| crystal | symmetry | functional | enthalpy of mixing ΔH_mix from the F-43m end members SiC and GeC [meV atom⁻¹] |
|---|---|---|---|
| SiGeC2 | P-4m2 | AM05 | 7.519 |